DFT results

compound; space group; theory; result
Rb₂SrI₃Br; Immm, #71; r2SCAN+rVV10; CBM effective mass 0.37 m0
CmSbBr₆; C2, #5; r2SCAN+rVV10 shifted to the HSE06 gap; "optical absorption edge at 1 μm⁻¹ (direct transitions only) 3.90 eV; calculated absorption edge offset above Eg 0.23 eV; optical absorption edge at 10 μm⁻¹ (direct transitions only) 4.24 eV; direct absorption coefficient at 589 nm 0.00 per μm; limiting efficiency of a 0.5-micrometre-thick solar cell based on the direct absorption spectrum 0.1 %"
CoPt5Zn4; P4/mmm; r2SCAN meta-GGA; "plasma frequency 6.33 eV; root-mean-square Fermi velocity 8.50 ×10⁵ m/s; λ × ρ0 11.7 ×10⁻¹⁶ Ω m²; ħω_p,min 6.31 eV; largest principal value of ωp 6.34 eV; figure of merit ρλ along the optimal transport axis 11.1 ×10⁻¹⁶ Ω m²"
Mg5In4Sn; P4/mmm; r2SCAN meta-GGA; "number of 5s electrons per indium atom in filled states 1.4; centre of gravity of the occupied In 5s states with respect to the Fermi energy -5.43 eV; number of 5p electrons per indium atom in filled states 2.8; centre of gravity of the occupied In 5p states with respect to the Fermi energy -2.99 eV; number of 5s electrons per tin atom in filled states 1.7; centre of gravity of the occupied Sn 5s states with respect to the Fermi energy -7.28 eV"